Computed values

1. SrAl2P4O14 [P-1, no. 2]: r²SCAN electron band mass 0.65 m0
2. RhCoGe2 [Pmc21, no. 26]: r²SCAN Co 3d PDOS per atom integrated over occupied states 7.9, occupied Co 3d band center relative to the Fermi level -2.10 eV, Rh 4d PDOS per atom integrated over occupied states 8.3, occupied Rh 4d band center relative to the Fermi level -3.03 eV, Ge 4s PDOS per atom integrated over occupied states 1.4, occupied Ge 4s band center relative to the Fermi level -9.14 eV
3. AlCaB14 [Imma, no. 74]: r²SCAN color coordinate L* 54, CIELAB a* (+ red, − green) 1, b* coordinate in CIELAB colour space -7, CIELAB chroma C* 7
4. Fe3Tb2Si5 [P4/mnc, no. 128]: r²SCAN atomic volume 15 Å3/atom
5. Ca2SCl2 [R-3m, no. 166]: r2SCAN+rVV10 computed direct gap Eg^dir 4.64 eV
6. InZn3Sr2Ge4 [P-4m2, no. 115]: r²SCAN atomic volume 22 Å3/atom
7. Al4Cu2Y3 [C2/m, no. 12]: r²SCAN λ at the reflectance dip 470 nm, reflectance at the dip minimum 39 %
8. SnAg2Cl4 [I41/amd, no. 141]: HSE computed Eg 2.9 eV